Computed values

## clean TiN(100) vs. a-Al2O3 with 7.2 OH/nm², initial uptake of MoOCl4 with no inhibitor, precursor at 10 Pa
transition-state theory on optB88-vdW//r2SCAN+rVV10 (no better than guessing on published processes) results
remark: r2SCAN+rVV10 missed its lab check on sticking probabilities; first steps on ideal surfaces, not a film's selectivity; one patch of a glass that a learned potential made; the slab has a lower form; this approach missed its lab check on selectivity; uptake on TiN(100) may be too high
log₁₀ of the uptake selectivity ratio, TiN(100) over Al2O3, at 250 °C: 0.0
log₁₀ of the uptake selectivity ratio, TiN(100) over Al2O3, at 400 °C: 0.0
log₁₀ of the uptake selectivity ratio, TiN(100) over Al2O3, at 550 °C: 0.0